Computed values

beta-barium orthotitanate / PBEsol+DMFT / highest long-lived on-site d-electron moment in the paramagnetic (PM) phase 0.027 μ_B / instantaneous d-shell moment (maximum over sites) 1.246 μ_B
Ta2MnS6 (C2/m, no. 12), two-dimensional structure, 1 layer thick / PBEsol+DMFT / highest long-lived on-site d-electron moment in the paramagnetic (PM) phase 1.448 μ_B / instantaneous d-shell moment (maximum over sites) 2.153 μ_B / quasiparticle mass renormalization 2.702